We ran PET-OMat-S (machine-learned potential) on a tantalum substitutional on hafnium (3-fold site) in AsBiHf4P2 in P-6m2 (1 out of 16) and found that its substitution energy is 1.33 eV.

When a neutral vacant rubidium site in MnRbSe2 in I-4m2 (simulation box of 36 atoms) is calculated with GGA-PBEsol, the density of states N(E) averaged over approximately E_F ± 0.4 eV is 0.492 states/eV per atom, the degree of spin polarisation around E_F is 91.18 %, the net magnetic moment of the simulation cell (spin only) is 35 μ_B and the largest single-site spin moment (m_max) is 3.679 μ_B.

When a strontium substitutional on lanthanum in Al4Ge2La2Ni in I4/mmm (1 out of 8) is calculated with optPBE-vdW, the density of states N(E) averaged over approximately E_F ± 0.4 eV is 0.462 states/eV per atom.

We ran r²SCAN on an antimony substitutional on tellurium (site 6 of 8) in ordered Cd0.375Zn0.625Te in Cm (1 out of 24) and found that its unit cell dimension a is 7.653 Å, its unit cell dimension b is 4.420 Å, its unit cell dimension c is 29.38 Å, its ⟨d⟩ from the doped site to its 4 NNs is 2.703 Å and its change in cell volume per atom is -0.178 %.

We ran HSE06 on Na substituting for Mg in Mg2AgAlS4 in I-42m (1 in 10) and found that its calculated maximum gap around the Fermi energy is 3.187 eV, its calculated electronic gap between occupied and empty levels is 0.094 eV, its net magnetic moment of the simulation cell (spin only) is 1 μ_B and its largest single-site spin moment (m_max) is 0.070 μ_B.

When BaSb2Zn2 (11-20) in P-3m1 (thickness t = 4.5 Å) is calculated with GGA-PBEsol, the E_vac − E_CBM is 2.87 eV.

When O4TiV (110) in Pmma (thickness t = 7.9 Å) is calculated with WC (remark: doubtful: it includes the strain energy of another functional's geometry), the specific surface energy is 1.09 J/m².

When a neutral nitrogen interstitial in LaN2Zr in R-3m (28-atom cell, μ_i = μ_i(pure element)) is calculated with r²SCAN+SOC (remark: doubtful: it includes the strain energy of another functional's geometry), the formation energy is 1.97 eV.

We ran LDA on an arsenic substitutional on tellurium (site 1 of 2) in Te2Ti in P63mc (1 out of 16) and found that its density of states N(E) averaged over approximately E_F ± 0.4 eV is 0.468 states/eV per atom.

When CdPb2STe2 (11-20) in P-3m1 (thickness t = 6.5 Å) is calculated with HSE06, the ionization potential is 4.89 eV.

When Bi3GaO6 (001) in P21/c (thickness t = 8.1 Å) is calculated with HSE06 (remark: doubtful: it includes the strain energy of another functional's geometry), the specific surface energy is 0.06 J/m².

We ran PET-OMat-S (machine-learned potential) on In5N3P2 in R3m and found that its G_H is 35.13 GPa, its Hill Young's modulus E_H is 92.33 GPa, its elastic stiffness constant C11 is 130.4 GPa, its elastic stiffness constant C12 is 53.96 GPa, its elastic stiffness constant C13 is 53.50 GPa and its elastic stiffness constant C33 is 166.4 GPa.